DFT results

α-Al2O3 (R-3c), Ge replacing Al adjacent to Y replacing Al, charge 0, spin 1/2, about C3 symmetry, nucleus: Ge with 6 O at 1.98 to 2.12 Å, part of the defect and with the most spin / DD-PBE0 on HSE06 geometries (remark: this charge is never the stable one) / CQ(⁷³Ge) -9.98 MHz / Voronoi spin population of the atom 0.395 electrons
rutile GeO2 (P42/mnm), Co on Ge's site, charge 0, spin 1/2, about D2h symmetry, nucleus: Ge with 6 O at 1.87 to 1.92 Å, 3.42 Å from the atom with the most spin, mean of 4 alike / r2SCAN on HSE06 geometries / CQ(⁷³Ge) 16.6 MHz / Voronoi spin population of the atom 0.000 electrons
beta-Ga2O3, Ge replacing Ga adjacent to N replacing O, charge +1, spin 1/2, on the Ga site with 4 O at a mean 1.84 Å and the O site with 3 Ga at a mean 1.87 Å, about C1 symmetry, nucleus: Ge with 3 O at 1.76 to 1.77 Å and 1 N at 1.83 Å, part of the defect, 1.83 Å from the atom with the most spin / PBEsol on HSE06 geometries / CQ(⁷³Ge) -21.4 MHz / Voronoi spin population of the atom 0.001 electrons
C-type Y2O3, Ge replacing Y adjacent to N replacing O, charge +1, spin 1/2, on the Y site with 6 O at a mean 2.28 Å, about C1 symmetry, nucleus: Ge with 3 O at 1.82 to 1.83 Å and 1 N at 1.86 Å, part of the defect, 1.86 Å from the atom with the most spin / PBEsol on HSE06 geometries / CQ(⁷³Ge) 34.2 MHz / Voronoi spin population of the atom -0.008 electrons